Calculations on SnSSe [No. 6] with r2SCAN+rVV10 yield a lattice constant a of 6.483 Å, a lattice constant b of 3.747 Å, a lattice constant c of 12.21 Å, a density of 5.145 g/cm³, a mean distance to the nearest neighbour of 2.624 Å and a β of the conventional cell of 90.30 °.